First-principles data

Within r2SCAN+SOC, NbTaSi3C5 [P3m1, #156] is found to have an average DOS within approximately ±0.4 eV of the Fermi level of 0.305 states/eV per atom.

Pt substituting for Rh (site 1 of 3) in Ru4Rh3Co5 [P3m1] (8.33% Pt) was studied in BEEF-vdW, where its average DOS within approximately ±0.4 eV of the Fermi level equals 1.219 states/eV per atom, its spin polarisation of the electronic states near the Fermi level equals -6.67 %, its net μ_spin per cell equals 32.41 μB and its largest single-site spin moment (m_max) equals 1.793 μB.

Within r2SCAN, MnMoNbTa [P4mm, #99] is found to have an average DOS within approximately ±0.4 eV of the Fermi level of 0.624 states/eV per atom.

A substitutional vanadium impurity at the Mo site in Al5Mo [P6322, #182] (1 of 6 replaced) was studied in HISS, where its average DOS within approximately ±0.4 eV of the Fermi level equals 0.139 states/eV per atom.

A neutral N vacancy (next to 3 Nb and 3 Ta) in ZrTa2NbN4 [P-6m2] (32-atom cell) was studied in HISS, where its average DOS within approximately ±0.4 eV of the Fermi level equals 0.265 states/eV per atom.

Hg substituting for In in InCrO2 [R-3m] (1 in 7) was studied in HSE06, where its average DOS within approximately ±0.4 eV of the Fermi level equals 0.089 states/eV per atom, its spin polarisation of the electronic states near the Fermi level equals 56.44 %, its net μ_spin per cell equals 20.58 μB and its largest single-site spin moment (m_max) equals 2.636 μB.

Within HSE06, CsRu2As2 [I4/mmm] is found to have an average DOS within approximately ±0.4 eV of the Fermi level of 0.411 states/eV per atom, a G_VRH of 19.07 GPa, an isotropic Young's modulus in the Voigt–Reuss–Hill (VRH) scheme of 49.48 GPa, an elastic stiffness coefficient c11 of 63.98 GPa, an elastic stiffness coefficient c12 of 55.05 GPa and an elastic stiffness coefficient c13 of 25.36 GPa.

The neutral B vacancy (VB) in CuCaBN [P4/nmm, #129] (cell size N_atoms = 32) was studied in r2SCAN, where its average DOS within approximately ±0.4 eV of the Fermi level equals 0.251 states/eV per atom.

Within PBEsol, a substitutional Cu impurity at the Ir site (CuIr) in Pt2IrMn [P4/mmm, #123] (1 of 8 replaced) is found to have an average DOS within approximately ±0.4 eV of the Fermi level of 0.869 states/eV per atom, a net μ_spin per cell of 0.064 μB and a largest single-site spin moment (m_max) of 3.453 μB.

Mo3VHf2Si3 [Amm2, #38] was studied in BLYP, where its average DOS within approximately ±0.4 eV of the Fermi level equals 0.821 states/eV per atom.

Within MGGAC, neutral Ga on the Fe site (GaFe) (site 2 of 2) in GaFe6Mn [P-6m2, #187] (cell size N_atoms = 24) is found to have an average DOS within approximately ±0.4 eV of the Fermi level of 0.617 states/eV per atom, a spin polarisation of the electronic states near the Fermi level of -51.01 %, a net μ_spin per cell of 58.53 μB and a largest single-site spin moment (m_max) of 3.850 μB.

Within EV93, Sc2ZnN [Cmcm] is found to have an average DOS within approximately ±0.4 eV of the Fermi level of 0.513 states/eV per atom.